Simulation summary

LaCmS3 [Pnma, No. 62] by r²SCAN -> effective mass of electrons 0.50 m_0
Ta2CuAu [P4mm, No. 99] by r²SCAN -> interband part of Im ε(ω) at a photon energy of 3 eV 15, interband part of Im ε(ω) at a photon energy of 5 eV 12
ordered Mg0.75Zn0.25O [Cm, No. 8] by HSE -> theoretical direct band gap 4.32 eV, theoretical electronic band gap E_g with SOC included 4.32 eV
SiSe2 [P21/c] by HSE -> theoretical direct band gap 3.09 eV, theoretical electronic band gap E_g with SOC included 3.08 eV; vs measured: SiSe2 (phase not stated): band gap 2.4 eV
MgHf5N6 [C2/m] by r²SCAN -> interband part of Im ε(ω) at a photon energy of 0.5 eV 2.9, interband part of Im ε(ω) at a photon energy of 0.75 eV 22, interband part of Im ε(ω) at a photon energy of 1 eV 36, interband part of Im ε(ω) at a photon energy of 1.25 eV 33, interband part of Im ε(ω) at a photon energy of 1.5 eV 13, interband part of Im ε(ω) at a photon energy of 2 eV 3.7
Y6Bi2TeSe3 [C2/m, No. 12] by r2SCAN+rVV10 -> Fermi-level density of states g(E_F) in the presence of SOC 0.37 per eV per atom
Nb3Al3C [Fd-3m] by r²SCAN -> G-modulus 119 GPa, Young modulus 296 GPa, lateral contraction ratio ν 0.24, D_calc 6.01 g/cm^3, bulk modulus under hydrostatic loading 188 GPa, universal anisotropy factor A_U 0.02
Ag4Al [I4/m, No. 87] by r²SCAN -> 4d-projected local density of states at the Fermi level per eV per silver atom 0.047, 3p-projected local density of states at the Fermi level per eV per aluminum atom 0.51
C13H7F4N [Pc, No. 7] by r2SCAN+rVV10 -> energy above hull (E_hull) 363 meV/atom, cohesive energy 5.29 eV atom⁻¹, D_calc 1.68 g/cm^3
FeNiRh4Ga2 [P4/mmm, No. 123] by r²SCAN -> formation energy from the elements -0.49 eV atom⁻¹
C15H17CuN5O [P21] by r2SCAN+rVV10 -> modulus of the oxygen nuclear quadrupole coupling e²Qq/h 7.23 MHz, highest-frequency O NQR line 1.95 MHz
CrNi3As4 [P2/m] by r²SCAN -> n(Cr 3d) per atom summed over filled states 5.0, barycentre of the filled part of the Cr 3d band referenced to the Fermi energy -2.32 eV, n(Ni 3d) per atom summed over filled states 8.8, barycentre of the filled part of the Ni 3d band referenced to the Fermi energy -2.47 eV, n(As 4s) per atom summed over filled states 1.7, barycentre of the filled part of the As 4s band referenced to the Fermi energy -11.71 eV
SrCaMg2Ag4 [R-3m, No. 166] by r²SCAN -> 4d-projected local density of states at the Fermi level per eV per strontium atom 0.67, 3d-projected local density of states at the Fermi level per eV per calcium atom 0.49, 4d-projected local density of states at the Fermi level per eV per silver atom 0.027
Y4Ni4In [C2/m, No. 12] by r²SCAN -> bulk modulus 84 GPa
Rb3La3NpO8 [R-3m, No. 166] by r2SCAN shifted to the HSE06 gap -> photon energy at which the direct absorption coefficient reaches 1 μm⁻¹ 3.33 eV, theoretical E_onset − E_g 0.20 eV, photon energy at which the direct absorption coefficient reaches 10 μm⁻¹ 6.14 eV, α_direct at λ = 589 nm 0.00 per μm, ideal solar cell efficiency for a 0.5 μm thick absorber with direct absorption only 1.6 %
K2PuBr4Cl2 [C2/m] by r2SCAN+rVV10 -> m*_DOS (electrons) 10 m_0, conduction band effective density of states N_c at 300 K 7.9e+20 cm⁻³, energy offset of the next same-spin conduction band 0.15 eV, spin splitting between the conduction band edges 1.10 eV, m_h* 4.1 m_0, DOS effective mass m*_DOS (holes) 5.6 m_0